First-principles data

(112̄0) rhombohedral ZnRh₄Sc₃ surface in No. 166 by r2SCAN meta-GGA => surface energy 1.8 J m⁻²
orthorhombic Nb₂BiO₆F in No. 74 by HSE06 hybrid DFT => theoretical bandgap 3.6 eV